First-principles data

compound & symmetry & system & theory & remark & result \\
\hline
Si(100)-(2×1), with one OH and one H on each dimer, and every OH on the same side of the row & - & reaction O-H* + Si2Cl6 → O-Si(SiCl3)Cl2* + HCl (first ligand exchange; SiCl3 = trichlorosilyl), 1.18 nm² cell & transition-state theory on HSE06-D3(BJ)//r²SCAN+rVV10 with a ωB97M-V cluster correction & r2SCAN+rVV10 missed its lab check on barriers; a higher saddle may lie on the way; a lower path may exist & log10 reaction rate (s⁻¹ per free site, from the gas, 1 Torr, 100 °C) 1.6; log10 reaction rate (s⁻¹ per free site, from the gas, 1 Torr, 200 °C) 1.0; log10 reaction rate (s⁻¹ per free site, from the gas, 1 Torr, 300 °C) 0.7; log10 reaction rate (s⁻¹ per free site, from the gas, 1 Torr, 400 °C) 0.5; log10 k for the surface reaction of the adsorbed reactant (k in s⁻¹, 100 °C) 5.1; log10 k for the surface reaction of the adsorbed reactant (k in s⁻¹, 200 °C) 6.6 \\
cubic silver & Fm-3m & substitutional In-Ni pair (both on Ag sites), 108-site cell, d$_{pair}$ = 5.03 Å, site-to-site distance 5.03 Å, 2 host neighbors in common & PBEsol on rescaled r²SCAN geometries & the same calculation in r2SCAN missed its lab check on indium's pairs in Cu and Ag; may not be converged with the k-mesh & pair binding energy (positive when binding is favorable) 0.002 eV \\
zinc-blende silicon carbide & - & Mg incorporated on the Si sublattice (Mg$_{Si}$), 3C polytype, charge 0, spin 1, about C3v symmetry, nucleus: Si with 4 C at 1.84 to 1.89 Å, 1.84 Å from the atom with the most spin, mean of 3 alike & r²SCAN on HSE06 geometries & the isotropic part lacks core polarization & A$_{iso}$(²⁹Si) 10.9 MHz; anisotropic ²⁹Si hyperfine constant b (A∥ = a + 2b) 0.28 MHz \\
bare Ir(111) & - & N atom (bonded to 2 C and Hf) of intact adsorbed HfCp(NMe2)3, coverage 0.98 per nm² & r²SCAN on r²SCAN+rVV10 geometries & partly dissociated, with a bond stretched by over 18% & Bader charge on N in the ground state -1.29 e \\
perovskite-type BaTiO$_3$ in which calcium replaces 1 of the barium atoms and zirconium replaces 1 of the titanium atoms in 8 formula units & - & one special quasirandom structure, stress-free geometry, space group R3m, pseudocubic a ≤ b ≤ c, mechanically clamped single domain at 0 K & PBEsol & the same calculation in r2SCAN+rVV10 missed its lab check; the cell is polar, so this may be a frozen ferroelectric's response & large-signal ε$_r$ (E ∥ c, ±1 MV/cm) 60.6; field-induced polarisation along c at 1 MV/cm, stiffer sense 4.60 μC/cm2; stored energy density at 1 MV/cm along c (stiffer field polarity) 2.22 J/cm³; dielectric polarization induced by a c-axis bias of 1 MV/cm of the softer polarity 5.95 μC/cm2; energy stored per unit volume at 1 MV/cm with the field along c in the more easily polarised sense 3.17 J/cm³ \\
a free-standing (001) film of 6 cation layers cut from polar orthorhombic (Pca21) Hf0.5Zr0.5O2 & - & polar axis c, Hf and Zr in alternate planes, 1×2 cell, with 2 × (OH⁻ added on the positive face and H⁺ added on the negative face) per 53 Å² cell & one-shot HSE06 on r²SCAN+rVV10 orbitals and geometries & not checked against measurements; rough, as the bare film leaves this phase & E$_{ads}$ per charge pair put on the faces of the bare film by taking up H$_2$O (negative if favourable) -0.624 eV \\
amorphous In-Ga-Zn oxide (In:Ga:Zn = 4:1:1) & - & O atom (bonded to 1 In, 1 Ga and 1 Zn; 3.24 Å from the defect) at an O vacancy holding one H (charge -1; as H on metal; the missing O was bonded to 3 In and 1 Zn; nearest metals In at 1.9 Å, Zn at 2.2 Å, In at 2.3 Å, In at 2.5 Å and Ga at 3.2 Å) & r²SCAN & such values missed their lab check; a learned potential made the glass; it may ionize in a larger cell; metals trap two of the electrons, and in HSE06 such forms are almost never as stable as charge +1 & ¹⁷O C_Q 5.07 MHz; electric field gradient asymmetry parameter 0.43 \\
GaAs & F-43m & Ge on As's site at the Ga core of the 30° Shockley partial, Burgers vector 1/6⟨112⟩, line along ⟨110⟩, glide plane (111), core structure: glide set, with its core atoms paired along the line, one defect per 16.0 Å of line & r²SCAN & not checked against measurements; includes the potential of a charged line, which depends on the cell & Fermi level above the bulk VBM at which the defect at the core changes between charge states +1 and -1 0.44 eV \\
cleavage of SiH$_4$* into SiH$_3$* and H* on the (100) face of Co/Si-terminated CoSi predosed with 3.2 Me-amd per square nanometre & - & 1.56 nm² cell, Me-amd: N,N'-dimethylacetamidinate & r²SCAN+rVV10//rev-vdW-DF2 & the same calculation in rev-vdW-DF2 missed its lab check on clean surfaces' barriers; it may split as it lands; the layer has a lower arrangement that the search missed; the slab's lower magnetic state isn't used & activation energy from the adsorbed reactant 0.39 eV \\
the gas-phase ligand exchange Mo(CH2CHCH2)Cp(CO)2 + Al(C2H5)3 → Mo(C2H5)Cp(CO)2 + Al(CH2CHCH2)(C2H5)2 & - & - & transition-state theory with Eckart tunneling on ωB97M-V//ωB97X-D3(BJ) & not checked against measurements & log₁₀ of the rate coefficient in cm³ molecule⁻¹ s⁻¹ at 100 °C in the high-pressure limit -31.0; log₁₀ of the rate coefficient in cm³ molecule⁻¹ s⁻¹ at 200 °C in the high-pressure limit -27.8; log₁₀ of the rate coefficient in cm³ molecule⁻¹ s⁻¹ at 300 °C in the high-pressure limit -25.7; log₁₀ of the rate coefficient in cm³ molecule⁻¹ s⁻¹ at 400 °C in the high-pressure limit -24.2 \\
an O vacancy near the interface of amorphous Al2O3 on ZnO(11-20) & - & 3.5 Å into the amorphous Al2O3 from interface 2, at a site bonded to 3 Al & HSE06 & one site in one model; one charge is only metastable; a nearby site is lower; a lower state of another sort isn't counted; not converged with the cell's size; a lower structure may be missing; this method missed its lab check & E(+2/+1) − E$_V$, with E$_V$ of ZnO 2.88 eV; (+2/+1) charge transition level below the CBM of ZnO -0.35 eV; (+2/+1) charge transition level above the a-Al$_2$O$_3$ VBM 3.25 eV; E$_c$ − E(+2/+1), amorphous Al$_2$O$_3$ 2.19 eV \\
*(CH$_3$)$_3$CNH$_2$ → *CH$_3$C(CH$_2$)(CH$_3$)NH$_2$ + *H on CH$_2$CHCH$_2$*-precovered Ru(0001), 2.9 CH$_2$CHCH$_2$* nm⁻² & - & supercell area of 1.02 nm² & harmonic transition-state theory on optB88-vdW//rev-vdW-DF2 & the same calculation in rev-vdW-DF2 missed its lab check on clean surfaces' barriers; any barrier to entering the layer is left out; may be too fast, as any rise to the separated fragments isn't counted & log10 of the reactive sticking coefficient at 300 °C, neglecting site blocking by the layer -2.8 \\
Si–Ge bond cleavage in SiH$_2$(GeH$_3$)-GeH$_3$ (a cluster model of SiGe) by HF together with H$_3$O⁺ in aqueous solution & - & 3 extra explicit H2O, [preassociated etchant] = 1 M, associative mechanism & ωB97M-V/C-PCM//B3LYP-D4 & this method missed its lab check; the change with temperature is unreliable; ωB97M-V's barriers for Ge and SiGe are far above those from measured etch rates & log₁₀(k$_{TST}$/s⁻¹) per bond (80 °C, [preassociated etchant] = 1 M) -12.5 \\
cubic indium(III) oxide & - & Te incorporated on the O sublattice (Te$_{O}$), total magnetic moment 1 μB for q = +3 and 0 μB for q = +2, metastable configuration at q = +2 & DD-r²SCAN & it has rearranged away from the named sites; one charge is never the lowest (negative U); such barriers missed their lab check, and real ones can be far lower & Marcus barrier height for electron trapping at the defect with charge +3 0.02 eV \\
2H⁺/2e⁻ reduction of [Sn(C$_6$H$_4$O$_2$)(OH)$_3$(H$_2$O)]⁻ to [Sn(C$_6$H$_4$O$_2$)(OH)]⁻ and 3 H$_2$O in water & - & ligand, in any protonation state: catecholate & r²SCAN-D4/SMD//B3LYP-D4 with 12 explicit outer waters & the method's mean absolute error on like measurements is 0.30 V & E° vs SHE -0.04 V \\
cation-deficient wurtzite ZnO with 2.08% of cation sites vacant to compensate Ce on 2.08% of cation sites & - & stress-free, one Zn$_{46}$CeO$_{48}$ SQS, most favourable unconstrained ferroelectric reversal path identified in a cell of 48 f.u. & r²SCAN & not checked against measurements & ferroelectric switching barrier 54.9 meV per formula unit \\
GaP:Cd (F-43m, [Cd] = 1.5×10²¹ cm⁻³, 6.25% of the Ga sublattice) & - & non-SOC calculation, ordered array of neutral impurities, host at its undoped r2SCAN lattice constants & TASK on r²SCAN geometries & not checked against measurements & valence-band shift ΔE$_v$ relative to the undoped crystal, aligned at the host cores 0.204 eV; VBM spectral weight 90 %; Cd share of the VB edge 4.9 %; host-core-aligned shift of the conduction band minimum (CBM) with doping 0.129 eV; unfolded spectral weight of the conduction band minimum 97 %; fraction of the conduction band edge state on cadmium 2.3 % \\
amorphous In-Zn mixed oxide with a molar In-to-Zn ratio of 1:3 & - & O atom (neighbours Zn at 1.90 Å (which has 4 O), Zn at 2.01 Å (4 O), Zn at 2.02 Å (4 O), In at 2.08 Å (5 O); 2.39 Å from the defect) at an O vacancy (charge +2; the missing O was bonded to 2 In and 2 Zn; nearest metals Zn at 2.1 Å, Zn at 2.5 Å, In at 2.5 Å, Zn at 2.9 Å and In at 2.9 Å) & r²SCAN with a full core hole & such values missed their lab check; a learned potential made the glass; includes a lasting rearrangement of the glass & O K-edge absorption onset shift relative to the same atom without the defect -0.17 eV; O K-edge XANES centroid shift (same atom, with defect minus without) 0.19 eV \\
clean (100) surface of copper & - & F atom (bonded to C; one of 6 alike) of intact adsorbed hexafluoroacetylacetone (enol), adsorbate coverage of 0.99 per nm² & r²SCAN ΔSCF on r²SCAN+rVV10 geometries & not checked against measurements & core-level F 1s binding-energy shift (relative to F bonded to C in gaseous Hhfac, a mean over 6 such atoms, after adding the adsorbate-free surface's work function) -2.63 eV; initial-state part of the F 1s shift (relative to F bonded to C in gaseous Hhfac, a mean over 6 such atoms, after adding the adsorbate-free surface's work function) -0.46 eV; final-state (screening) part of the F 1s shift (relative to F bonded to C in gaseous Hhfac, a mean over 6 such atoms, after adding the adsorbate-free surface's work function) -2.17 eV \\
cubic magnesium oxide & Fm-3m & Sc incorporated on the Mg sublattice complexed with an O vacancy (Sc$_{Mg}$–V$_{O}$), charge 0, spin 1/2, about C2v symmetry, nucleus: Sc with 5 O at 2.13 to 2.25 Å, part of the defect and with the most spin & PBEsol on HSE06 geometries & transition-metal guests' couplings missed their lab check; the orbital term is left out, and may be large & scandium-45 isotropic hyperfine constant -39.4 MHz; axial anisotropic part b of the scandium-45 hyperfine tensor (A∥ = a + 2b) -31.6 MHz \\
tetragonal zirconium silicate & I4$_1$/amd & La incorporated on the Zr sublattice complexed with Y incorporated on the Zr sublattice (La$_{Zr}$–Y$_{Zr}$), minimum-energy configuration at every charge state & HSEsol & not checked against measurements & V$_{rel}$ (q = 0) 25.0 Å³ \\
amorphous In-Ga oxide (In:Ga = 1:5) & - & Ga atom (bonded to 5 O at 1.93 to 1.95 Å), defect-free, quenched sample 4 & r²SCAN with semicore states & such values missed their lab check; a learned potential made the glass & quadrupole interaction constant C_Q of the ⁷¹Ga nucleus 24.6 MHz \\
alpha-Al2O3 & R-3c & As on O's site, net spin 0 μB at charge +1 and 1 μB at charge 0 & r²SCAN & a lower electronic state was found; one vibration describes it poorly; such values missed their lab check & mean number of phonons emitted (Huang–Rhys factor) on relaxing in charge state +1 from the charge 0 geometry 41; effective vibrational energy ħΩ of the charge +1 state along the +1/0 configuration coordinate 29 meV; mean number of phonons emitted (Huang–Rhys factor) on relaxing in charge state 0 from the charge +1 geometry 81; effective vibrational energy ħΩ of the charge 0 state along the +1/0 configuration coordinate 27 meV; full width at half maximum of the emission band at 0 K for electron capture at charge +1 0.66 eV; full width at half maximum of the emission band at 0 K for hole capture at charge 0 0.50 eV \\
zinc-blende cadmium telluride & F-43m & Pb incorporated on the Cd sublattice (Pb$_{Cd}$), M$_{tot}$ = 0 μ_B at q = +2, M$_{tot}$ = 1 μ_B at q = +1 & HSE06 & such energies were too low in their lab check & vertical optical emission energy, conduction band to defect, charge +2 before capture 1.16 eV; vertical optical transition energy for hole ionization at q = +2 0.36 eV \\